Simulation summary

ZrHfO₄ in P2₁, S incorporated on the O sublattice, ordered alloy, 2a site coordinated by 2 Zr, 1 Hf and 1 O at an average distance of 2.21 Å by DD-RSH-CAM (remark: a charge may not be stable) -> zero-phonon line (ZPL) for hole capture at q = -1 6.04 eV, dFC (hole capture, initial charge state -1) 0.70 eV, avg. phonon energy (h⁺ capture at q = -1) 70 meV, Huang–Rhys factor S (lower bound, hole capture, q = -1) 9.9, classical activation energy for non-radiative capture of a hole by the defect with charge -1 10.26 eV, peak emission energy Eem for hole capture at charge -1 (if radiative) 5.34 eV
zincblende GeSi in F4̄3m, Zn incorporated on the Si sublattice, ordered cell, defect charge -2, defect density 1e20 cm⁻³, scattering by free carriers not included by HSE06 (partly with r²SCAN force constants) + T-matrix and Boltzmann transport (remark: the same calculation in r2SCAN missed its lab check on dopants that give free carriers; the real, disordered material conducts heat much less well) -> average inverse relaxation time for phonon-defect scattering at 0.5 THz (mass term only) 0.0025 ns⁻¹, average inverse relaxation time for phonon-defect scattering at 1 THz (mass term only) 0.045 ns⁻¹, average inverse relaxation time for phonon-defect scattering at 1.5 THz (mass term only) 0.29 ns⁻¹, average inverse relaxation time for phonon-defect scattering at 2 THz (mass term only) 1.4 ns⁻¹, average inverse relaxation time for phonon-defect scattering at 3 THz (mass term only) 16 ns⁻¹, average inverse relaxation time for phonon-defect scattering at 4 THz (mass term only) 8.6 ns⁻¹
V_O in an Ru(0001)/a-SiO₂/Ru(0001) stack with 1.1 extra O atoms per nm², 6.4 angstrom from the electrode's outer atomic plane at interface no. 2, inside non-crystalline SiO₂, bonding partners 2 Si, 10.5×10¹³ per square centimetre by LAK (remark: one site in one model; not checked against measurements) -> formation energy with the electron reservoir at the electrode Fermi level and O₂ molecules as the atomic reservoir 5.64 eV, E_scav(O), this site → interstitial in the electrode interior (negative = exothermic) 6.51 eV, energy to move O from this site to the nearer interface (negative if favorable) 2.77 eV
beta-Si₃N₄, N self-interstitial, charge +2, spin 1/2, about Cs symmetry, nucleus: Si with 4 N at 1.68 to 1.94 Å, 2.48 Å from the atom with the most spin by HSE (remark: the isotropic part lacks core polarization) -> ²⁹Si principal hyperfine coupling constant (smallest in magnitude) -31.4 MHz, ²⁹Si A-tensor principal component of second-largest magnitude -31.7 MHz, silicon-29 hyperfine interaction along the principal axis of strongest coupling -55.3 MHz
oxidative addition Rh(acac)(cod)(g) + SiH₂Cl₂(g) → RhH(SiHCl₂)(acac)(cod)(g), acac: acetylacetonate, cod: 1,5-cyclooctadiene by ωB97M-V//ωB97X-D3(BJ) (remark: this method missed its lab check on transition metals' reaction enthalpies) -> molar reaction enthalpy ΔrH at T = 298 K -29.2 kJ/mol, ΔG_rxn (100 °C, 1 bar) 36.4 kJ/mol, ΔG_rxn (200 °C, 1 bar) 54.8 kJ/mol, ΔG_rxn (300 °C, 1 bar) 73.1 kJ/mol, ΔG_rxn (400 °C, 1 bar) 91.3 kJ/mol
beta-Ga₂O₃, N at an interstitial site, lowest-energy configuration for each charge state by DD-r²SCAN (remark: not checked against measurements) -> charge-state transition level (0/-1) referenced to the VBM 3.51 eV, shift per unit pressure of the (0/-1) defect level measured from the valence band edge, ET − EV -9 meV/GPa, rate of change with pressure of EC − ET for the (0/-1) level 54 meV/GPa
H-passivated Si(110) with a single H bonded to every outermost Si atom, reaction PCl3 → PCl2* + Cl* (opening one of the surface's Si-Si bonds), 1.25 nm² periodic slab model by rev-vdW-DF2//r²SCAN+rVV10 (remark: not checked against measurements) -> E(adsorbed products) − E(separated reactants), with the surface annealed 0.20 eV
amorphous In-Ga-Zn-O (In:Ga:Zn = 3:2:1), In atom (with a share of the trapped electrons; neighbours O at 2.16, 2.21 and 2.46 Å; nearest metal Ga at 3.00 Å; 1.43 Å from the defect) at an O vacancy (charge 0; the missing O was bonded to 3 In and 1 Ga; nearest metals In at 1.4 Å, Ga at 2.1 Å, In at 2.3 Å, In at 2.6 Å and Zn at 3.3 Å) by HSE06 ΔSCF on r²SCAN geometries (remark: not checked against measurements; a learned potential made the glass; it may ionize in a larger cell) -> ΔBE(In 3d) relative to the In mean in the defect-free film -0.51 eV
amorphous In-Ga-Zn oxide (In:Ga:Zn = 2:1:3), H atom (of a hydroxyl; nearest O at 0.972 and 2.32 Å; its O has Zn at 2.01 Å (which has 4 O), Zn at 2.12 Å (4 O), In at 2.34 Å (5 O)) at interstitial H (charge -1; as a hydroxyl; nearest metals Zn at 2.4 Å, Zn at 2.6 Å, In at 2.7 Å, In at 2.7 Å and Zn at 2.8 Å) by HSE06 on r²SCAN geometries (remark: such values missed their lab check, which had only other elements; a learned potential made the glass; it may ionize in a larger cell; metals trap two of the electrons, and in HSE06 such forms are almost never as stable as charge +1; includes a lasting rearrangement of the glass) -> ²H quadrupole coupling C_Q (eQV_zz/h) 0.285 MHz, asymmetry ηQ of the quadrupole coupling tensor 0.04
a-GaZnO (Ga:Zn = 2:1), Ga atom (bonded to 4 O at 1.83 to 1.88 Å), defect-free, melt-quenched sample 2 by r²SCAN with semicore states (remark: such values missed their lab check; a learned potential made the glass) -> gallium-71 quadrupolar coupling C_Q -9.0 MHz
GaInZnO₄ in R3m, Zr incorporated on the Zn sublattice, using elemental reference phases for the atomic chemical potentials by rev-vdW-DF2 with HSE06 band edges (remark: not checked against measurements) -> E_form (EF at midgap) -6.26 eV, energetically most favorable charge state, Fermi level halfway between VBM and CBM 2 e
adsorbate-free Rh(111), Br atom (bonded to 3 Rh of the surface; one of 2 alike) of reacted Br2 (split into 2 × Br (on Rh)), adsorption density 1.01 nm⁻² by PBEsol ΔSCF on r²SCAN+rVV10 geometries (remark: not checked against measurements; other products may be lower) -> Br 3d5/2 XPS chemical shift referenced to Br bonded to Br in gas-phase Br₂, with the work function of the surface without adsorbate added -3.03 eV
an isolated pair of neutral Be and Ge atoms, lowest electronic state found, spin-unrestricted by scalar-relativistic Hartree-Fock (remark: unlike r2SCAN's) -> difference between the numbers of majority- and minority-spin electrons at 1 Å 2, difference between the numbers of majority- and minority-spin electrons at 1.4 Å 4, difference between the numbers of majority- and minority-spin electrons at 1.5 Å 4, difference between the numbers of majority- and minority-spin electrons at 1.6 Å 4, difference between the numbers of majority- and minority-spin electrons at 1.8 Å 4
amorphous In-Ga-Zn-O (In:Ga:Zn = 1:1:4), Zn atom (bonded to 4 O; 3.87 Å from the defect) (the higher in coupling of 2 such) at an O vacancy holding two H (charge 0; as two H on metals; the missing O was bonded to 1 Ga and 2 Zn; nearest metals Zn at 1.8 Å, Zn at 1.9 Å, Ga at 2.4 Å, Zn at 3.3 Å and Ga at 3.3 Å) by LAK on r²SCAN geometries (remark: such values missed their lab check; a learned potential made the glass) -> QCC C_Q for Zn-67 23.0 MHz
polar orthorhombic (Pca21) ZrO2 with Sr on 3.12% of the cation sites and compensating vacancies on 1.56% of the O sites, stress-free, one quasi-random Zr31SrO63 cell, uniform polarization reversal with oxygen crossing the cation planes, through Pbcm by HSE06 on r²SCAN+rVV10 geometries (remark: not checked against measurements) -> polarization reversal barrier 159.2 meV per formula unit
bixbyite In₂O₃ in Ia3̄, Ni incorporated on the In sublattice, charge -1, spin 1, on the In site with 6 O at a mean 2.18 Å, about S6 symmetry, nucleus: O with 4 In at 2.13 to 2.23 Å, 4.55 Å from the atom with the most spin, mean of 6 alike by DD-PBE0 on HSE06 geometries -> ¹⁷O isotropic hyperfine coupling constant -0.49 MHz, ¹⁷O axial hyperfine parameter b with A∥ = a + 2b -0.20 MHz, quadrupolar coupling constant χ of oxygen-17 1.52 MHz, atomic spin population (Voronoi partitioning) 0.002 electrons
3R-MoS2 in R3m, H on S's site, on the 3a site with 3 Mo neighbours at a mean 2.40 Å, in the growth that favours it most, with chemical potentials relative to the elements of -0.71 eV for H and -1.49 eV for S by r²SCAN+rVV10 with HSE06 band edges (remark: not checked against measurements) -> E_f(q = +1, EF = E_VBM) 1.67 eV, E_f(q = 0, EF = E_VBM) 1.93 eV, E_f(q = -1, EF = E_VBM) 2.74 eV, E_f(q = -2, EF = E_VBM) 4.40 eV, E_form (EF at midgap) 1.93 eV
InGaZnO4 (R3m) with Ti on 11.1% of the Ga sites (1.4×10²¹ cm⁻³), crystal with Ga and Zn in separate layers, periodic array of neutral dopants, at the undoped r2SCAN lattice, no spin-orbit coupling by r²SCAN (remark: not checked against measurements) -> EF − EC (rigid-band approximation, undoped host at the same electron concentration) 1.338 eV, D(EF) for rigid bands of the pure host at matched electron density 2.1e+21 per eV per cm³
amorphous In-Ga-Zn oxide (In:Ga:Zn = 3:1:1), O vacancy holding one H (charge 0; as H on metal; the missing O was bonded to 3 In and 1 Ga; nearest metals Ga at 1.6 Å, In at 2.3 Å, In at 2.5 Å, In at 3.6 Å and Ga at 3.8 Å) by LAK on r²SCAN geometries (remark: not checked against measurements; a learned potential made the glass; it may ionize in a larger cell; this form is never the stable one in HSE06) -> RMS field spread σB of the whole In, Ga and H EPR hyperfine pattern about its center of gravity 148.1 mT, standard deviation of the complete electron paramagnetic resonance line shape from hyperfine coupling to all indium, gallium and hydrogen nuclei but the single largest contributor 28.0 mT, spin-density participation ratio normalised to a cell of about 170 atoms 0.029
TiO₂(101) (anatase, clean surface), ordered monolayer of the phosphonic acid C8H19O3P (R-PO(OH)2 → RPO3H* + H*, R = octyl, H* on a surface anion), 2-molecule cell, 5.17 molecules/nm² by optB88-vdW on rev-vdW-DF2 geometries (remark: this kind of calculation missed its lab check; such changes were mostly too negative; protons moved, so the layer isn't quite the equation's product) -> coating-induced work function change Δφ from the vacuum level shift under flat-band conditions -1.45 eV
breaking of the Si-O bond of Si(OH)₂-O by H₃PO₄ under aqueous conditions in strained SiO₂ modeled as the cyclic cluster Si(OH)₂O(SiH₂O)₂, 3 extra explicit H2O, [etchant] = 1 M, associative pathway by ωB97M-V/SMD//B3LYP-D4 (remark: this method missed its lab check) -> Gibbs free energy change from the separated reactants to the product complex at 25 °C 10.4 kJ/mol
ligand redistribution BBr₃(g) + AlH₃(g) → BHBr₂(g) + AlH₂Br(g) by PW6B95-D3(BJ)//ωB97X-D3(BJ) (remark: not checked against measurements) -> relative enthalpy ΔH of the singlet TS in step 2 of 2 at 298 K (separated reactants as zero) -115.9 kJ/mol
OH-containing amorphous SiO₂ (OH/Si molar ratio 1/6, cell composition Si₃₆O₇₅H₆), reaction Si-O + H2 → Si-H + H-O of one molecule with one Si-O bond, TS structure for a 1.61 Å scissile bond chosen as representative, where the attacked silicon has 4 O ligands and the leaving oxygen binds 2 Si at 134° to the bond by r²SCAN+rVV10 (remark: the glass is a bond-switching model) -> magnitude of the imaginary frequency with all other glass atoms fixed 956 1/cm, distance of the departing oxygen atom from the attacked silicon atom 1.79 Å, Si–H attack distance (target atom to the attacking atom of the molecule) 1.65 Å, distance of the transferred hydrogen from the incoming molecule's attacking hydrogen 1.15 Å, distance between the leaving-group oxygen and the transferring hydrogen 1.11 Å
polar orthorhombic (Pca21) ZrO2 with Sc on 6.25% of the cation sites and compensating vacancies on 1.56% of the O sites, (111) film at -3% biaxial strain, one quasi-random Zr30Sc2O63 cell by r²SCAN+rVV10 -> mean Bader net atomic charge on scandium 2.11 e, mean Bader net atomic charge on zirconium 2.68 e, mean Bader net atomic charge on oxygen -1.34 e